Computed values

PET-OMAD-S (machine-learned potential) run on IrPtSi2 [P21/m], (010) surface, 7.1 Å film finished: surface energy = 2.0 J/m²
DFT (PBEsol) run on Na2CdPb [F-43m] finished: density of states within about 0.4 eV of the Fermi level = 0.206 states/eV per atom
DFT-LDA run on Zn2SeTe [R3m], Cl substituting for Se, 1 in 7 (remark: doubtful: it includes the strain energy of another functional's geometry) finished: substitution energy = 0.8 eV
DFT (r2SCAN) run on Ta2NbC3 [Immm], (010) surface, 6.7 Å film (remark: doubtful: it includes the strain energy of another functional's geometry) finished: surface energy = 1.6 J/m²
optB88-vdW run on WMoTe₄ [Pmn2₁], 2D form, number of layers: 2 finished: density of states within about 0.2 eV of the Fermi level = 0.217 states/eV per atom
DFT (r2SCAN) run on Sr₂HfSiO₆(110) surface [Fm3̄m], thickness t = 5.5 Å finished: electron affinity = 2.8 eV
hybrid DFT (HSE06) run on BiSb [R3m], (11-20) surface, 8.8 Å film finished: electron affinity = 4.2 eV
DFT (PBE) run on L10 NiCu(110) surface [P4/mmm], thickness t = 3.5 Å finished: work function = 4.7 eV